Q: What does GGA-PBEsol give for Pb2Cd2SeTe3 in Pmmm?
A: The formation energy from the elements is -0.3 eV per atom.

Task: estimate the GGA-PBE result for BaCaNb2O6 in P4/mmm.
Answer: formation energy from the elements -2.8 eV per atom

Q: What does GGA-PBE give for Tb2Co3Ga9 in Cmcm?
A: The formation energy from the elements is -0.5 eV per atom.

Q: What does GGA-PBE give for L12 Ni3Pd in Pm-3m (remark: doubtful: it includes the strain energy of another functional's geometry)?
A: The formation energy from the elements is 0.0 eV per atom.

Task: estimate the r²SCAN result for BeSiP2 in P-6m2.
Answer: DOS within ~0.2 eV of EF 0.416 states/eV per atom and mean Fermi speed 6.745 10⁵ m/s

Q: What does MS2 give for wurtzite AlN?
A: The theoretical bandgap is 4.6 eV.
In the lab, it shows a band gap of 6.2 eV (2H, 300 K).

Q: What does PET-OMAD-S (machine-learned potential) give for BiNbTe4 in Imma (remark: without LO-TO splitting)?
A: The highest-frequency Γ mode without LO–TO splitting is 207 cm^-1.

Task: estimate the GGA-PBEsol result for Ag in Im-3m.
Answer: DOS within ~0.2 eV of EF 0.279 states/eV per atom, mean Fermi speed 13.77 10⁵ m/s, elastic stiffness constant C11 108.9 GPa, elastic stiffness constant C12 119.5 GPa and elastic stiffness constant C44 69.09 GPa

Task: estimate the GW (G₀W₀@PBE) result for wurtzite ZnO in P63mc.
Answer: theoretical bandgap 1.6 eV
In experiments on it, the band gap is 3.37 eV (wurtzite).

Q: What does GGA-PBEsol give for AlGa3P4 in P-43m?
A: The CBM effective mass is 0.31 m_0.

Task: estimate the GGA-PBE result for NiAuSn8 in C222 (ε_[001] = +3%, uniaxial).
Answer: longest Au bond length in the first coordination shell 2.963 Å and average Poisson strain -0.614 %

Task: estimate the PBE0@PBE result for beta-Ga2O3 in C2/m.
Answer: theoretical smallest direct gap 4.749 eV
In experiments on Ga2O3 (C2/m), the smallest direct gap is 4.9 eV (β, ARPES).